Relaxed structures from a DFT study of the etch step PF3(g) → F (on 1 Ga) + PF2 (on 1 P) (PF3 breaking its P-F bond) on bare GaP(110)

They can include metastable forms and reference structures, such as a clean host or a free molecule. Learned potentials proposed many of the starting structures, and made any amorphous part.

A slab (F3Ga30P31), relaxed in r2SCAN+rVV10 with the first 24 atoms held:
64
Lattice="11.5331 0 0 0 10.8735 0 0 0 25" pbc="T T F"
P 1.923 1.507 6
P 5.767 1.509 6
P 9.61 1.507 6
P 1.922 6.945 6.001
P 5.767 6.945 6
P 9.611 6.945 6.001
Ga 0 0.376 6.609
Ga 3.845 0.375 6.609
Ga 7.688 0.375 6.609
Ga 0 5.812 6.609
Ga 3.845 5.813 6.609
Ga 7.689 5.813 6.609
Ga 1.923 2.694 8.055
Ga 5.767 2.695 8.055
Ga 9.611 2.694 8.055
P 0 4.058 8.123
P 3.844 4.06 8.124
P 7.689 4.06 8.124
Ga 1.922 8.131 8.055
Ga 5.767 8.131 8.055
Ga 9.611 8.131 8.055
P 0 9.496 8.125
P 3.844 9.496 8.125
P 7.689 9.496 8.125
Ga 3.842 0.004 10.049
Ga 7.688 0.003 10.048
Ga 11.532 0.003 10.048
P 1.92 1.381 10.048
P 5.766 1.381 10.043
P 9.609 1.384 10.048
Ga 0.002 5.434 10.048
Ga 3.842 5.435 10.047
Ga 7.694 5.44 10.045
P 1.922 6.815 10.043
P 5.768 6.812 10.041
P 9.615 6.819 10.048
Ga 5.766 2.695 12.029
Ga 9.61 2.701 12.038
P 0.006 4.052 11.972
P 3.839 4.05 11.968
P 7.685 4.067 11.969
Ga 1.926 8.134 12.026
Ga 5.761 8.134 12.017
Ga 9.61 8.137 12.035
P 0.001 9.497 11.971
P 3.846 9.498 11.955
P 7.687 9.499 11.974
Ga 1.925 2.671 12.054
Ga 0.009 0.372 13.497
Ga 7.698 0.383 13.492
Ga 3.828 5.803 13.478
Ga 7.686 5.82 13.486
Ga 11.52 5.81 13.48
Ga 3.861 0.255 13.614
P 1.935 1.49 14.106
P 5.78 1.526 14.074
P 9.621 1.513 14.093
P 1.911 6.944 14.081
P 5.747 6.945 14.076
P 9.606 6.952 14.096
P 4.257 9.926 15.893
F 5.751 9.753 16.278
F 3.662 8.658 16.556
F 3.843 0.103 16.96

A slab (F3Ga30P31), relaxed in r2SCAN+rVV10 with the first 24 atoms held:
64
Lattice="11.5331 0 0 0 10.8735 0 0 0 25" pbc="T T F"
P 1.923 1.507 6
P 5.767 1.509 6
P 9.61 1.507 6
P 1.922 6.945 6.001
P 5.767 6.945 6
P 9.611 6.945 6.001
Ga 0 0.376 6.609
Ga 3.845 0.375 6.609
Ga 7.688 0.375 6.609
Ga 0 5.812 6.609
Ga 3.845 5.813 6.609
Ga 7.689 5.813 6.609
Ga 1.923 2.694 8.055
Ga 5.767 2.695 8.055
Ga 9.611 2.694 8.055
P 0 4.058 8.123
P 3.844 4.06 8.124
P 7.689 4.06 8.124
Ga 1.922 8.131 8.055
Ga 5.767 8.131 8.055
Ga 9.611 8.131 8.055
P 0 9.496 8.125
P 3.844 9.496 8.125
P 7.689 9.496 8.125
Ga 0.001 0.001 10.049
Ga 3.844 0.003 10.045
Ga 7.688 0.002 10.048
P 1.922 1.382 10.046
P 5.767 1.382 10.046
P 9.611 1.38 10.046
Ga 0 5.438 10.045
Ga 3.844 5.438 10.047
Ga 7.69 5.44 10.046
P 1.922 6.818 10.048
P 5.767 6.818 10.047
P 9.612 6.82 10.047
Ga 1.921 2.687 12.043
Ga 5.768 2.688 12.043
Ga 9.611 2.693 12.035
P 0.001 4.056 11.965
P 3.844 4.052 11.966
P 7.688 4.056 11.964
Ga 1.927 8.138 12.034
Ga 5.762 8.14 12.03
Ga 9.612 8.135 12.037
P 0.002 9.497 11.975
P 3.844 9.505 11.961
P 7.689 9.498 11.974
Ga 3.846 0.346 13.529
Ga 0.003 0.379 13.493
Ga 7.687 0.379 13.494
Ga 3.84 5.799 13.484
Ga 7.701 5.803 13.483
Ga 11.523 5.803 13.484
P 1.923 1.51 14.097
P 5.768 1.511 14.097
P 9.612 1.512 14.093
P 1.917 6.933 14.086
P 5.769 6.93 14.077
P 9.611 6.947 14.097
F 3.853 9.543 15.372
P 4.018 8.507 16.593
F 5.337 9.142 17.165
F 3.008 9.243 17.549

A slab (F3Ga30P31), relaxed in r2SCAN+rVV10 with the first 24 atoms held:
64
Lattice="11.5331 0 0 0 10.8735 0 0 0 25" pbc="T T F"
P 1.923 1.507 6
P 5.767 1.509 6
P 9.61 1.507 6
P 1.922 6.945 6.001
P 5.767 6.945 6
P 9.611 6.945 6.001
Ga 0 0.376 6.609
Ga 3.845 0.375 6.609
Ga 7.688 0.375 6.609
Ga 0 5.812 6.609
Ga 3.845 5.813 6.609
Ga 7.689 5.813 6.609
Ga 1.923 2.694 8.055
Ga 5.767 2.695 8.055
Ga 9.611 2.694 8.055
P 0 4.058 8.123
P 3.844 4.06 8.124
P 7.689 4.06 8.124
Ga 1.922 8.131 8.055
Ga 5.767 8.131 8.055
Ga 9.611 8.131 8.055
P 0 9.496 8.125
P 3.844 9.496 8.125
P 7.689 9.496 8.125
Ga 0.001 0 10.048
Ga 7.688 -0.001 10.05
P 1.922 1.379 10.047
P 5.766 1.38 10.044
P 9.611 1.378 10.046
Ga -0.001 5.438 10.046
Ga 3.842 5.443 10.044
Ga 7.691 5.443 10.043
P 1.92 6.82 10.047
P 5.766 6.82 10.048
P 9.612 6.821 10.047
Ga 3.844 10.872 10.049
Ga 1.919 2.691 12.038
Ga 5.766 2.71 12.021
Ga 9.611 2.692 12.035
P -0.001 4.057 11.968
P 3.838 4.059 11.96
P 7.694 4.059 11.958
Ga 1.924 8.132 12.041
Ga 5.765 8.128 12.044
Ga 9.611 8.132 12.04
P 0 9.496 11.973
P 3.846 9.495 11.969
P 7.687 9.495 11.976
Ga 0 0.374 13.492
Ga 3.844 0.359 13.504
Ga 7.687 0.376 13.492
Ga -0.001 5.809 13.485
Ga 3.841 5.804 13.482
Ga 7.692 5.803 13.481
P 1.923 1.508 14.094
P 5.766 1.529 14.066
P 9.61 1.509 14.096
P 1.922 6.94 14.096
P 5.767 6.925 14.091
P 9.609 6.941 14.094
F 4.179 9.747 15.619
F 6.506 9.741 16.146
P 5.142 10.104 16.845
F 4.942 8.755 17.618
